Simulation summary

| Crystal | Case | Method | Remark | C 1s core-level binding energy (CLBE, from the surface's pre-adsorption vacuum level, aligned to one measured peak) [eV] |
|---|---|---|---|---|
| dried amorphous SiO2 substrate with exposed, strained silicon sites and 1.4 × 10¹⁴ free OH groups per cm² | C atom (in C3H8N; bonded to 2 H, N and C; one of 2 alike) of reacted Hf(NEtMe)4 (split into C6H16HfN2 (on O and Si) and 2 × C3H8N (on Si)), adsorbed at a surface density of 0.69 × 10¹⁴ per cm² | r2SCAN ΔSCF on r2SCAN+rVV10 geometries | its lab check passed, but had no case like this; one small patch, and a learned potential made the glass; the surface is metastable, as it has a lower form; other products may be lower | 291.11 |